## clean ruthenium (0001) surface, reaction RuO4 → RuO3* + O* at a full inhibitor layer of benzotriazole (bound by benzotriazole → C6H5N3*; 1.9 per nm²), lateral cell area 1.57 nm², under 10 Pa of gas
transition-state theory on optB88-vdW//r²SCAN+rVV10 results
remark: not checked against measurements; from a constrained structure, not a true saddle; its electronic state is in doubt; with estimated vibrations
log10 of the net turnover frequency in s⁻¹ at 150 °C, neglecting competing reactions: 4.3
log10 of the net turnover frequency in s⁻¹ at 250 °C, neglecting competing reactions: 4.3
log10 of the net turnover frequency in s⁻¹ at 350 °C, neglecting competing reactions: 4.2

## adsorbate-free Mo(110), C atom (bonded to H and 2 N, and to Mo of the surface) of intact adsorbed imidazole, surface coverage 0.89 nm⁻²
RPBE ΔSCF on r²SCAN+rVV10 geometries results
remark: its lab check passed, but had no case like this
C 1s core-level binding energy (CLBE, Fermi-level reference, aligned to one measured peak): 285.19 eV

## the reaction CH3C(O)N* + O* → CH2C(O)N* + OH* on Cu(111)
harmonic transition-state theory on RPBE//rev-vdW-DF2 results
lg(kf/s⁻¹) at 200 °C, site-normalised, unit coverages: -0.1
lg(kf/s⁻¹) at 300 °C, site-normalised, unit coverages: 2.0
lg(kf/s⁻¹) at 400 °C, site-normalised, unit coverages: 3.5
log10(k_rev/s⁻¹) at 300 °C, per site at unit coverages: 11.5

## N on O's site in amorphous InGaZnO4 (cooled at 3 K/ps), at an O site originally bonded to Ga at 1.84 Å, Ga at 1.86 Å, In at 2.20 Å
DD-PBE0 results
remark: a learned potential made the glass; not checked against measurements, and a related check on crystals missed; one site in one model
incorporation energy of ½N2 into the O vacancy (initial charge 0, final charge -1, Fermi energy at the CBM, negative if exothermic): -1.23 eV
incorporation energy of ½N2 into the O vacancy (initial charge +2, final charge -1, Fermi energy at the CBM, negative if exothermic): -3.90 eV